Calculated properties

compound  space group  case  theory  remark  result
TiGeSi  C2/c  -  r²SCAN  -  resistivity ρ at 300 K 13.0 μΩ·cm
CuScTe2  C2/m  -  r2SCAN+rVV10 and r2SCAN  -  wavenumber of the most intense infrared band 176 cm^-1; IR intensity of the most intense mode 511 km/mol; total IR intensity 1303 km/mol; frequency of the highest polar LO mode 253 cm^-1
Cs₄KLiFe₂F₁₂  R-3m  -  r2SCAN+U  -  V/N 17.9 Å³ per atom
Na₂PtS₂ (sodium platinum sulfide)  Cmc2₁  negative charge carriers (e⁻)  HSE06 with spin–orbit coupling  -  maximum PF/τ at 300 K 17 ×10¹⁰ W/(m K² s); maximum PF/τ at 600 K 47 ×10¹⁰ W/(m K² s); maximum PF/τ at 900 K 82 ×10¹⁰ W/(m K² s)
Li₂AgPb intermetallic  F-43m  -  PBEsol with spin–orbit coupling  -  energy below which phonons contribute half of the electrical resistivity at 77 K 5.0 meV
ScAlN2  Pmc21  -  r²SCAN  -  Sc RMS displacement per axis at 298 K 0.067 Å; Al RMS displacement per axis at 298 K 0.065 Å; N RMS displacement per axis at 298 K 0.071 Å
wurtzite-derived magnesium germanium nitride  -  -  r²SCAN  -  highest longitudinal piezoelectric constant e 1.25 C/m²; max. longitudinal piezo coefficient d 6.1 pC/N; largest shear piezoelectric strain coefficient 8.2 pC/N; hydrostatic piezoelectric strain coefficient (magnitude) 0.6 pC/N; largest longitudinal piezoelectric voltage constant 64.5 mV m/N; square of the maximum thickness-mode electromechanical coupling factor 6.1 %
Sr₃CaPtO₆ (strontium calcium platinum oxide)  R-3c  negative charge carriers (e⁻)  r2SCAN with spin–orbit coupling  -  thermopower at 600 K for a doping level of 1e+18 cm⁻³ -833 μV/K; thermopower at 600 K for a doping level of 1e+19 cm⁻³ -635 μV/K; thermopower at 600 K for a doping level of 1e+20 cm⁻³ -436 μV/K; thermopower at 600 K for a doping level of 1e+21 cm⁻³ -237 μV/K
Gd₂CF₂  P-3m1  at 300 K  r²SCAN  -  frequency below which phonons contribute 50% of κL 65 cm^-1; frequency below which phonons contribute 90% of κL 202 cm^-1
groatite (NaCaMn₂(HPO₄)₂(PO₄))  -  -  HSE  -  optical dielectric constant 2.67; refractive index (RI) 1.63; optical birefringence 0.041; below-gap reflectance 0.058; electronic polarizability volume 20.2 Å³ per formula unit
zinc orthostannate  Cmmm  at 600 K  r²SCAN  -  frequency at 50% cumulative lattice thermal conductivity for 100 nm grains 92 cm^-1; frequency at 90% cumulative lattice thermal conductivity for 100 nm grains 268 cm^-1
Ca2W3O8  Cm  -  r²SCAN  signs depend on the cell's orientation  d32 (SHG) 13.9 pm/V; d13 (SHG) -13.5 pm/V; d31 (SHG) 7.71 pm/V; d33 (SHG) 6.88 pm/V; d11 (SHG) -2.56 pm/V; d12 (SHG) -1.87 pm/V
PtSbSe  P2₁3  -  PBEsol with spin–orbit coupling  -  SC gap 0.11 meV; superconducting London penetration depth 73 nm; coherence length 550 nm; Sommerfeld constant γ including the electron-phonon factor (1 + λ) 4.8 mJ/(K² mol of formula units); electronic density of states N(EF) for both spin directions 0.45 per eV per atom; intraband plasma frequency Ωp 3.3 eV
Ba₂Bi₂O₂Te₃  C2/m  -  r2SCAN+rVV10  -  mean phonon frequency ⟨ω⟩ for Ba atoms 94 cm^-1; mean phonon frequency ⟨ω⟩ for Bi atoms 82 cm^-1; mean phonon frequency ⟨ω⟩ for O atoms 339 cm^-1; mean phonon frequency ⟨ω⟩ for Te atoms 84 cm^-1
Ca4O(PO4)2  P21  -  r²SCAN  -  wavenumber of the most intense infrared band 1001 cm^-1; IR intensity of the most intense mode 635 km/mol; total IR intensity 9410 km/mol; frequency of the highest polar LO mode 1138 cm^-1
BaAg2GeSe2S2  C2  -  r²SCAN  -  powder d_eff 11.7 pm/V; max. d_SHG (all polarizations parallel) 16.4 pm/V; Miller coefficient 0.068 pm/V